DFT results

| formula | symmetry | case | method | remark | isotropic ⁷⁵As hyperfine coupling a [MHz] | axial ⁷⁵As hyperfine coupling b (A∥ = a + 2b) [MHz] |
|---|---|---|---|---|---|---|
| zincblende AsGa | F-43m | As-site S next to an interstitial H atom, charge +1, spin 1/2, about C3v symmetry, nucleus: As with 4 Ga at 2.42 to 2.46 Å, 3.64 Å from the atom with the most spin, mean of 3 alike | DD-PBE0 on HSE06 geometries | this charge is never the stable one; the isotropic part lacks core polarization | 11.0 | 0.94 |